First-principles data

gas-phase reaction Cr(PF3)4 → Cr(PF3)3 + PF3 / ωB97M(2)//PBE0-D3(BJ) (remark: this method missed its lab check; far from the other functionals; a ground state's spin is unsure) / BDE_298: 238.3 kJ mol⁻¹
gas-phase reaction GeMe3(StBu) → GeMe3 + StBu / CCSD(T)//PBE0-D3(BJ) (remark: not checked against measurements) / BDE_298: 332.1 kJ mol⁻¹
gas-phase reaction PbMe → Pb + Me / ωB97M-V//PBE0-D3(BJ) (remark: spin-orbit coupling is treated only roughly) / BDE_298: 145.1 kJ mol⁻¹ / ΔG (298 K, 1 bar): 116 kJ mol⁻¹ / ΔG (500 K, 1 bar): 96 kJ mol⁻¹ / ΔG (700 K, 1 bar): 76 kJ mol⁻¹
gas-phase reaction Ta(NtBu)F3 → Ta(NtBu)F2 + F / CCSD(T)//PBE0-D3(BJ) / BDE_298: 624.4 kJ mol⁻¹